DFT (PBEsol) gives ZnScRbBr6 (space group P312, trigonal) a static permittivity of 8.6.

r2SCAN meta-GGA gives NbYSe4 (space group C2/c, monoclinic) a density of 5.526 g/cm³, a mean distance to the nearest neighbour of 2.578 Å, a lattice constant a of 8.160 Å, a lattice constant b of 14.16 Å, a lattice constant c of 6.442 Å and a β of the conventional cell of 126.5 °.

PET-OMat-S (machine-learned potential) gives Zr2ZnN (space group R-3m) an elastic constant C44 of 73.26 GPa, a Poisson's ratio (Hill average) of 0.247, a longitudinal speed of sound in a polycrystal of 5.639 km/s, a transverse speed of sound in a polycrystal of 3.268 km/s and an elastic Debye temperature of 426.2 K.

r2SCAN meta-GGA gives CdAg2Se4 (space group I4_1/a, tetragonal) a volume of 23.1 Å³ per atom.

rev-vdW-DF2 predicts that Pd2Ta3 (space group I4/mmm, tetragonal) has a density of states within about 0.4 eV of the Fermi level of 0.736 states/eV per atom.

DFT-LDA predicts that CsK2AgO2 (space group I4/mmm) has a computed smallest direct gap of 1.678 eV.

r2SCAN meta-GGA gives InAlPSb (space group P2221) a volume of 27.3 Å³ per atom.

r2SCAN+SOC predicts that CuLiPd6Pt4 (space group I4/mmm, tetragonal) has a density of states within about 0.4 eV of the Fermi level of 1.135 states/eV per atom and an energy of mixing from Pt2Pd3Cu and Pt2Pd3Li in the P4/mmm structure of -10.07 meV/atom.

DFT (PBEsol) predicts that CaPdAl6 (space group P4/mmm) (-1.6% biaxial strain in the (001) plane) (remark: without LO-TO splitting) has a top optical phonon of 402 cm⁻¹.

DFT (PBEsol) gives GaPt2Mg (space group P4/mmm, tetragonal) a resistivity at 300 K of 4.4 μΩ cm.

r2SCAN meta-GGA predicts that InRb2CsBr3Cl (space group Pm, monoclinic) (under biaxial strain of +1.6% in the (001) plane) has a volume of 41.4 Å³ per atom.

WC predicts that ordered NaLiS0.5Se0.5 (space group P4mm, tetragonal) has a computed band gap of 2.64 eV.

DFT (PBEsol) gives Zn2PbRb2S4 (space group C2/m, monoclinic) a hole mass (harmonic mean over directions) of 1.113 m_e, a shear modulus (Hill average) of 17.60 GPa, a Young's modulus (Hill average) of 44.24 GPa, a highest zone-centre vibration of the computed cell of 319.5 cm⁻¹, a Poisson's ratio (Hill average) of 0.257 and a longitudinal speed of sound in a polycrystal of 3.410 km/s.

HSE06 hybrid DFT gives TiMnRhGe (space group F-43m) (+1.6% biaxial strain in the (001) plane, other dimensions held) a computed band gap of 0.91 eV.

GFN1-xTB (tight binding) gives ordered Sn0.25Ge0.625Si0.125 (space group P3m1, trigonal) (uniaxial [0001] strain of -3%) an energy relative to the unstrained cell of 7.669 meV/atom and a uniaxial stress, positive in tension of -3.171 GPa.

DFT (PBEsol) gives ordered NaBa0.25Sr0.75As (space group P-43m, cubic) a bulk modulus of 30 GPa.